Within DFT-r2SCAN, Zn6Ca5Sr (space group Cmmm) is found to have a C44 of 29.2 GPa, a C55 of 30.1 GPa and a C66 of 15.1 GPa.
Within r2SCAN+rVV10, BiK3S3 (space group P213) is found to have a C11 of 37.5 GPa, a C12 of 9.9 GPa and a C44 of 9.9 GPa.